Computed values

Q: What does LAK with a full core hole on r2SCAN geometries give for an O atom (neighbours Ga at 1.92 Å (which has 5 O), Zn at 2.07 Å (4 O), In at 2.14 Å (5 O), Zn at 2.22 Å (5 O)) in a-InGaZnO (In:Ga:Zn = 3:1:2) (defect-free, quenched sample 6, 1 eV broadening, energy scale calibrated to ZnO's measured peak) (remark: not checked against measurements; a learned potential made the glass)?
A: The O K-edge absorption cross section at the 1st of 3 peaks is 1.33 Mb, the O K-edge XAS peak cross-section (peak 2 of 3) is 0.60 Mb and the σ_peak (O K-edge XAS, peak 3 of 3) is 0.35 Mb.

Task: estimate the r2SCAN result for a Ga atom (neighbours O at 1.86, 1.88, 1.90, 2.00 and 2.15 Å; nearest metal Ga at 2.96 Å; 2.19 Å from the defect) at an O vacancy (charge +2; the missing O was bonded to 3 In and 1 Ga; nearest metals In at 2.0 Å, In at 2.0 Å, Ga at 2.2 Å, In at 2.6 Å and Ga at 3.7 Å) in a-In-Ga-O (cation ratio In:Ga = 3:1) (remark: not checked against measurements; a learned potential made the glass; without the cell's charged background, about 0.2 eV higher per unit of positive charge; with the core hole its sign may differ).
Answer: initial-state contribution to the Ga 1s binding energy shift from the average over Ga atoms in the defect-free film 0.11 eV and initial-state Ga 1s core-level shift (CLS) from the same atom's binding energy in the pristine structure 0.19 eV